PBE+D3(BJ) predicts that a (11-20)-oriented Si2CGe surface (R3m, no. 160) (5.1 Å thick film) has a work function of 4.8 eV. DFT (LDA) gives a (100) thin film of WGeSi (ca. 8 Å thick, outermost germanium exchanged for vanadium) a calculated band gap of 0.0 eV.